When the cubic SrPtGe (001) surface in P2₁3, no. 198 (9.9 Å thin film) is calculated with HISS, the work function Φ is 3.32 eV. We ran DFT-HSE06 on the (001) surface of Pt5Cu6Zn in Immm (17.1 Å film) and found that its work function Φ is 5.10 eV. We ran DFT-HSE06 on orthorhombic Mg₂GaPN₄ in Pmn2₁, no. 31 and found that its formation energy is -0.87 eV per atom. When MoNi5 in F-43m is calculated with MS-PBEl (remark: doubtful: it includes the strain energy of another functional's geometry), the formation energy is 0.04 eV per atom. When Hf_V (next to 2 Ti, 3 V and 9 W) in trigonal Ti₂V₅W₅ in P3m1, no. 156 (on 1 of 15 sublattice sites) is calculated with DFT-r2SCAN, the length of lattice vector a is 4.391 Å, the c lattice constant is 10.82 Å, the mean dopant–neighbour distance over the 14 closest atoms is 2.923 Å and the volume change per atom is 1.426 %. When Nb_Ti (site 4 of 4) in tetragonal Ti₈CN₄ in P-4m2, no. 115 (on 1 of 16 sublattice sites) is calculated with SCAN+rVV10 (remark: doubtful: it includes the strain energy of another functional's geometry), the energy of substitution is 0.74 eV. We ran DFT-r2SCAN on neutral Yᵢ in monoclinic CaYSc₂Se₄ in P2/m, no. 10 (supercell of 32 atoms) and found that its D(E) averaged from about 0.4 eV below to about 0.4 eV above EF is 0.517 states/eV per atom. We ran DFT-HSE06 on rhombohedral GdIn in R-3m, no. 166 and found that its calculated bandgap energy is 0.00 eV.